First-principles data

FeTi2N3 (space group P-3m1) was studied in r2SCAN meta-GGA (remark: the magnetic order is undecided), where its net moment equals 0.00 μB/atom.
Within HSE06 hybrid DFT, chalcopyrite AGSe is found to have a net moment of 0.00 μB/atom.